Computed values

[HSE06] Ru2VO6 (#136): density of states within about 0.4 eV of the Fermi level = 0.259 states/eV per atom, shear modulus (Hill average) = 108.5 GPa, Young's modulus (Hill average) = 290.0 GPa, elastic constant C11 = 371.8 GPa, elastic constant C12 = 269.2 GPa, elastic constant C13 = 258.3 GPa